Computed values

1. CCH₂CH₂CCCHCHC(ads) on N-precovered Ir(111) with an N areal density of 3.9 × 10^14 cm⁻², simulation cell of 1.03 nm² in the surface plane: rev-vdW-DF2 net Bader charge on the adsorbate -0.61 e, work function change on adsorption -1.29 eV, highest harmonic wavenumber of the adsorbate 3095 cm-1
2. GaMe3 adsorbed on bare TaC(100), coverage 0.78 per nm², intact: r2SCAN+rVV10 net Bader charge on the adsorbate -0.15 e, work function change on adsorption -0.11 eV
3. SiH₂I₂ adsorbed on the Si-terminated TaSi₂(10-12) surface pre-covered by 7.9 Br nm⁻², simulation cell of 1.53 nm² in the surface plane: rev-vdW-DF2 (remark: the surface itself rearranges; an adsorbed state may be short-lived; it may split as it lands; the layer has a lower arrangement that the search missed; may include a further rebuilding of the surface) net Bader charge on the adsorbate 0.04 e, work function change on adsorption -0.13 eV, highest harmonic wavenumber of the adsorbate 2193 cm-1
4. CH2C(C)NH2 adsorbed on Co/Si-terminated CoSi2(110): rev-vdW-DF2 net Bader charge on the adsorbate -1.95 e, work function change on adsorption (one adsorbate per 1.21 nm²) -0.77 eV, highest harmonic wavenumber of the adsorbate 3355 cm-1